DFT results

With PBEsol on HSE06 geometries, we obtain for the V_{Al}-Y_{Al} complex in wurtzite aluminum nitride (space group P6_3mc) (charge -1, spin 1, about Cs symmetry, nucleus: N with 2 Al at 1.78 to 1.79 Å and 1 Y at 2.10 Å, 3.16 Å from the atom with the most spin) an isotropic ¹⁴N hyperfine coupling a of 9.58 MHz, an axial ¹⁴N hyperfine coupling b (A∥ = a + 2b) of 6.88 MHz and a net spin on the atom (in its Voronoi cell) of 0.325 electrons. With r2SCAN on HSE06 geometries, we obtain for Al on B's site next to a vacancy of N in h-BN (space group P63/mmc) (at the measured lattice, charge 0, spin 1/2, about C2 symmetry, nucleus: N with 2 B at 1.41 to 1.43 Å and 1 Al at 1.79 Å, 2.9 Å from the atom with the most spin, mean of 2 alike) (remark: in a test radical the isotropic part was over 25% off the all-electron value) an isotropic ¹⁴N hyperfine coupling a of 2.94 MHz and an axial ¹⁴N hyperfine coupling b (A∥ = a + 2b) of 0.64 MHz. Calculations on the point defect Sr_{Ga} in hexagonal gallium nitride (charge +1, spin 1, about Cs symmetry, nucleus: N with 4 Ga at 1.92 to 1.96 Å, 2.84 Å from the atom with the most spin, mean of 2 alike) with PBEsol on HSE06 geometries yield an isotropic ¹⁴N hyperfine coupling a of 0.92 MHz, an axial ¹⁴N hyperfine coupling b (A∥ = a + 2b) of 1.33 MHz, a quadrupole coupling eQVzz/h of ¹⁴N of 0.34 MHz and a net spin on the atom (in its Voronoi cell) of 0.054 electrons. Calculations on the point defect Ag_{i} in beta-silicon nitride (charge -2, spin 1/2, about Cs symmetry, nucleus: N with 3 Si at 1.67 to 1.74 Å, 3.98 Å from the atom with the most spin) with PBEsol on HSE06 geometries (remark: this charge is never the stable one) yield an isotropic ¹⁴N hyperfine coupling a of 6.67 MHz, an axial ¹⁴N hyperfine coupling b (A∥ = a + 2b) of 0.60 MHz, a quadrupole coupling eQVzz/h of ¹⁴N of -1.37 MHz and a net spin on the atom (in its Voronoi cell) of 0.012 electrons.